Computed values

the study of doping limits (r2SCAN, against HSE06's band edges) gives bixbyite In2O3 a p-type pinning energy relative to the VBM of 0.94 eV and a CBM energy minus n-type Fermi-level pinning energy of -2.18 eV.
the study of doping limits (r2SCAN, against HSE06's band edges) predicts that K2PtS (Cmcm) has a p-type pinning energy relative to the VBM of -2.68 eV and a CBM energy minus n-type Fermi-level pinning energy of 1.22 eV.
the study of doping limits (r2SCAN, against HSE06's band edges) gives Y2O2Te (I4/mmm, tetragonal) a p-type pinning energy relative to the VBM of -0.19 eV.
the study of doping limits (r2SCAN, against HSE06's band edges) gives Ba2PI (R-3m, rhombohedral) a p-type pinning energy relative to the VBM of 0.45 eV, a CBM energy minus n-type Fermi-level pinning energy of -0.86 eV and a max(n-type doping limit below CBM, p-type doping limit above VBM) of 0.45 eV.
the study of doping limits (r2SCAN, against HSE06's band edges) predicts that SnGe4Si5 (I-4, tetragonal) has a p-type pinning energy relative to the VBM of -1.43 eV and a CBM energy minus n-type Fermi-level pinning energy of -0.66 eV.
the study of doping limits (r2SCAN+rVV10, against HSE06's band edges) predicts that BiCuSnO2S (P4/nmm, tetragonal) has a p-type pinning energy relative to the VBM of 0.30 eV and a CBM energy minus n-type Fermi-level pinning energy of 0.53 eV.
the study of doping limits (r2SCAN, against HSE06's band edges) predicts that Ba4GeP4 (P-43n, cubic) has a p-type pinning energy relative to the VBM of 0.24 eV and a CBM energy minus n-type Fermi-level pinning energy of 0.16 eV.
the study of doping limits (r2SCAN+rVV10, against HSE06's band edges) predicts that AlSiTe (R-3m, rhombohedral) has a p-type pinning energy relative to the VBM of -0.63 eV and a CBM energy minus n-type Fermi-level pinning energy of 0.39 eV.
the study of doping limits (r2SCAN+rVV10, against HSE06's band edges) gives Li2ZnSe2 (Pmm2, orthorhombic) a p-type pinning energy relative to the VBM of 0.87 eV, a CBM energy minus n-type Fermi-level pinning energy of 0.97 eV and a lesser of the p-type doping limit above EV and the n-type doping limit below EC of 0.87 eV.
the study of doping limits (r2SCAN, against HSE06's band edges) predicts that NdZnSbO (P4/nmm) has a p-type pinning energy relative to the VBM of -0.98 eV and a CBM energy minus n-type Fermi-level pinning energy of 0.32 eV.
the study of doping limits (r2SCAN, against HSE06's band edges) predicts that In8Ga6O21 (P6_3/m, hexagonal) has a p-type pinning energy relative to the VBM of 0.98 eV and a CBM energy minus n-type Fermi-level pinning energy of -1.69 eV.
the study of doping limits (r2SCAN+rVV10, against HSE06's band edges) gives In4TeSe3 (R-3m, rhombohedral) a p-type pinning energy relative to the VBM of -0.35 eV.